We ran DFT (r2SCAN) on Zn₂CuCa₈ (C2/m) and found that its quadrupole coupling size (Zn) is 7.37 MHz and its highest NQR line (Zn) is 2.17 MHz.
When the 197Au Mössbauer effect in Au₄Ag₃Ca₂ (Fmmm) is calculated with DFT (r2SCAN), the quadrupole splitting (Au) is -2.03 mm/s, the field gradient Vzz (Au) is -19.2 ×10²¹ V/m² and the field gradient's asymmetry (Au) is 0.08.
We ran r²SCAN+rVV10 on PuBr₂Cl₃ (Cm) and found that its mean electron mass is 29.00 m_e.
We ran DFT (r2SCAN) on Zn₃Ir (I4/mmm) and found that its field gradient Vzz (Ir) is -16.6 ×10²¹ V/m², its field gradient's asymmetry (Ir) is 0.00, its quadrupole coupling size (Ir) is 327 MHz and its highest NQR line (Ir) is 164 MHz.
When Eu2H3Cl (P-3m1) is calculated with r²SCAN+U, the Curie Weiss temperature is 18 K.
When Ni₄CoSc₅ (P4/mmm) is calculated with r²SCAN with spin–orbit coupling, the magnetic anisotropy constant is -0.026 MJ/m³ and the magnetic anisotropy energy is -0.025 meV per magnetic atom.
We ran HSE06 with spin–orbit coupling on PbBaO₃ (Imma) and found that its undoped conductivity over relaxation time (300 K) is 0.00025 ×10¹⁸ per Ω m s, its undoped conductivity over relaxation time (600 K) is 0.075 ×10¹⁸ per Ω m s and its undoped conductivity over relaxation time (900 K) is 0.63 ×10¹⁸ per Ω m s.
We ran DFT (r2SCAN) on GdOs2B2 (Fddd) and found that its quadrupole coupling size (Os) is 668 MHz and its highest NQR line (Os) is 356 MHz.
When Nd₂CuS₂O₁₄Te₂ (P1̄) (evaluated at temperature T = 600 K) is calculated with DFT (r2SCAN), the four phonon percent of heat carrying phonons scattering is 14 and the tunnelling percent of conductivity is 26.
When Fe₅O₈ (C2/m) is calculated with DFT (r2SCAN), the volume is 10 Å³/atom.
When Cu2HgSnS4 (Pmn21) is calculated with DFT (r2SCAN), the quadrupole coupling size (Hg) is 23.7 MHz and the highest NQR line (Hg) is 12.6 MHz.
When the 197Au Mössbauer effect in Zn₂Au₄Y (I4/mmm) is calculated with DFT (r2SCAN), the quadrupole splitting (Au) is 1.41 mm/s, the field gradient Vzz (Au) is 11.5 ×10²¹ V/m² and the field gradient's asymmetry (Au) is 0.99.